{"formula": "AgSr", "sg": "No. 62", "xc": "r2SCAN", "calculated Eg [eV]": 0.0}
{"formula": "Be3SrO4", "sg": "No. 190", "xc": "HSE06", "calculated Eg [eV]": 5.7}
{"formula": "AlSiCN", "sg": "No. 26", "xc": "GW (G₀W₀@r2SCAN)", "calculated Eg [eV]": 3.4}
{"formula": "Ga4CdSb4Se", "sg": "No. 160", "xc": "HSE06", "calculated Eg [eV]": 0.7}
{"formula": "Al8Ag16LuB7S32", "sg": "No. 82", "xc": "B3LYP", "calculated Eg [eV]": 3.2}
{"formula": "Ga2GeTe", "sg": "No. 122", "xc": "HSE06", "calculated Eg [eV]": 1.1}
{"formula": "Dion–Jacobson layered perovskite Nb3Sr2CsO10", "xc": "HSE06", "calculated Eg [eV]": 2.9}
{"formula": "ScAgSe2", "sg": "No. 19", "xc": "HSE06", "calculated Eg [eV]": 1.6}
{"formula": "GaLaOSe2", "sg": "No. 29", "xc": "r2SCAN", "calculated Eg [eV]": 2.1}
{"formula": "stannite-type SnFeCu2Se4", "experiment": "SnFeCu2Se4 (stannite, I-42m): band gap = 1.1 eV (sputtered and selenized film)", "xc": "HSE06", "calculated Eg [eV]": 1.0}
{"formula": "InSmS3", "sg": "No. 62", "xc": "HSE06", "remark": "4f levels left out", "calculated Eg [eV]": 1.7}
{"formula": "ordered Ba0.75Sr0.25O", "sg": "No. 221", "xc": "G0W0 with spin-orbit coupling", "calculated Eg [eV]": 4.0}